Calculated properties

sX-LDA run on trigonal NaBaVF6 (sodium barium vanadium fluoride) (P312, No. 149) finished: net magnetic moment μ = 0.22 μB/atom
PBEsol run on orthorhombic Mn-Fe-Pt-Co compound MnFe2PtCo2 (Cmmm, No. 65) (remark: doubtful: the cells may differ in a second way, such as a distortion that only some of them made, so their differences needn't come from the stated change) finished: net magnetic moment μ = 2.17 μB/atom
r2SCAN run on X2-Y2SiO5 (C2/c, No. 15), (001) biaxial strain, ε = -1% finished: electron effective mass m* = 0.60 mₑ
PBEsol run on orthorhombic NiGe finished: density of states N(E) averaged over approximately EF ± 0.2 eV = 0.274 states/eV per atom
r2SCAN run on orthorhombic HfTiMo2Si4 (hafnium titanium molybdenum silicide) (Pmm2, No. 25), pressure: 3 GPa finished: longest Hf–neighbour distance in the first coordination sphere = 3.161 Å, (V − V0)/V0 = -1.813 %
PBEsol run on FrRbNaSb (P-3m1) finished: Hill shear modulus = 7.15 GPa, Young's modulus (Voigt–Reuss–Hill average) = 17.78 GPa, c11 = 25.64 GPa, c12 = 8.68 GPa, c13 = 7.75 GPa
MS-PBEl run on monoclinic HfTiMo2N2 (hafnium titanium molybdenum nitride) (Pm, No. 6), +6.75% shear deformation between [001] and [010] finished: density of states N(E) averaged over approximately EF ± 0.2 eV = 0.446 states/eV per atom, strain energy Es = 28.81 meV/atom, shear stress τ = 10.59 GPa
PBEsol run on Ca3Mn2FeO9 (P3m1) finished: net magnetic moment μ = 0.27 μB/atom
RPA@r2SCAN run on hexagonal AlP5N5As (P-6m2, No. 187) finished: ΔHf = 1.14 eV per atom
HSE06+BSE run on cubic CH4 (I-43m, No. 217) finished: extinction coefficient κ (λ = 193 nm) = 0.000
r2SCAN run on SrMgSn2O6 (R3) finished: electron effective mass m* = 0.32 mₑ
PBEsol run on tetragonal Zn2SeO (P-4m2, No. 115) finished: Hill shear modulus = 31.07 GPa, Young's modulus (Voigt–Reuss–Hill average) = 83.97 GPa, c11 = 158.3 GPa, c12 = 70.05 GPa, c13 = 79.09 GPa
HSE06+D3(BJ) run on monoclinic PtVSe3Te (Cm, No. 8) finished: net magnetic moment μ = 0.17 μB/atom
HSE06 run on Ba3Sr2CaPd3Ag3 (C2), -1% biaxial strain in the (100) plane finished: calculated band-gap energy = 0.00 eV
PET-OMAD-S+D3(BJ) (machine-learned potential) run on monoclinic TiSeS4 (P2/m, No. 10) (remark: doubtful: it relaxed to a cell whose proportions differ from the given one's by over 8%) finished: Hill shear modulus = 32.94 GPa, Young's modulus (Voigt–Reuss–Hill average) = 81.51 GPa, νH = 0.237
HSE06 run on monoclinic Sr5N2Se2 (C2/m, No. 12), pressure: 2 GPa finished: electron effective mass m* = 0.28 mₑ
r2SCAN run on Cd2GeSe4 (I-42m) finished: cell volume per atom = 28.8 Å^3/atom
r2SCAN run on cubic Ir5NiSe8 (iridium nickel selenide) (F-43m, No. 216), in the Co5NiSe8 lattice finished: nearest-neighbor distance averaged over all atoms = 2.262 Å, average distance from the Ir site to its first coordination shell = 2.385 Å
PET-OMat-S+D3(BJ) (machine-learned potential) run on orthorhombic Ca4Cs4AsPSb2 (Aem2, No. 39) finished: ΔHf = -0.84 eV per atom
PBEsol run on orthorhombic Rh-Ag compound Rh5Ag3 (Pmm2, No. 25), in the Co5Ag3 lattice finished: density of states N(E) averaged over approximately EF ± 0.2 eV = 1.174 states/eV per atom
PBEsol run on tetragonal CdZn3O4 (cadmium zinc oxide) (P-4m2, No. 115) finished: electron effective mass m* = 0.08 mₑ
r2SCAN run on m-ZrO2, +6.75% shear deformation between [100] and [010] (remark: doubtful) finished: mh* (harmonic average over directions) = 2.816 mₑ
MACE-MPA-0 (machine-learned potential) run on Ta2CoIrGe2 (Pmc21), -1.2% biaxial strain in the (100) plane finished: cell volume per atom = 14.7 Å^3/atom
PBEsol run on hexagonal Cs6AgAuSe2 (cesium silver gold selenide) (P-6m2, No. 187) (remark: without LO-TO splitting) finished: top zone-centre optical mode = 147 1/cm